{"formula": "C_O-H complex near the a-HfO2/a-InGaZnO4 interface", "case": "d_int = 3.1 Å (in a-InGaZnO4, from interface #1)", "xc": "r²SCAN", "remark": "one site in one model; includes a wider rearrangement of the stack; an unsure charge correction; the passivant doesn't stay bonded at the defect; its depth differs with its charge; not checked against measurements", "E_bind (> 0 if bound) relative to interstitial H 5.8 Å into amorphous InGaZnO4, EF at VBM (a-InGaZnO4) [eV]": 0.06, "Eb(H) referenced to H interstitial 5.8 Å inside a-InGaZnO4, bound > 0, EF = midgap of a-InGaZnO4 [eV]": 0.06, "EB, positive when bound, relative to interstitial H 5.8 Å deep in amorphous InGaZnO4, EF = E_CBM of amorphous InGaZnO4 [eV]": 0.06}